Simulation summary

compound	space group	method	result
rhombohedral BiScYTe	R3m	r²SCAN+rVV10	calculated band gap 0.00 eV
Tl5Ag3(P2S6)2	C2/c	r²SCAN+rVV10	volume 23.9 Å^3/atom
monoclinic Sn₂Ir₂VNb	Pm	HSE06	calculated minimum direct band gap 1.34 eV; calculated SOC-corrected band gap 1.12 eV; calculated direct band gap with SOC 1.27 eV
Ra2MnTaO6	I4/mmm	r²SCAN + SOC	MAE per unit volume 0.84 MJ/m³; E_MAE 0.74 meV per magnetic atom
monoclinic Bi₂Sr₆AsP	P2₁/c	r²SCAN+rVV10	electron effective mass mn* (density of states) 0.15 m_e; electron effective density of states (Nc) at 300 K 1.5e+18 cm^-3; CB1–CB2 separation 0.48 eV; hole effective mass 1.1 m_e; m*_DOS,h 1.1 m_e; effective density of states in the valence band at 300 K 3e+19 cm^-3
tetragonal BiZrHf	I4mm	r²SCAN	resistivity–mean free path product along the worst axis 25.9 ×10⁻¹⁶ Ω m²
Ba2InGa4Ge3	P-4m2	r²SCAN	volume 23.9 Å^3/atom
tetragonal TbBa₂O₃Cl	P4/nmm	r²SCAN	electron effective mass mn* (density of states) 0.89 m_e; electron effective density of states (Nc) at 300 K 2.1e+19 cm^-3; CB1–CB2 separation 0.47 eV; hole effective mass 1.5 m_e; m*_DOS,h 3.6 m_e; effective density of states in the valence band at 300 K 1.7e+20 cm^-3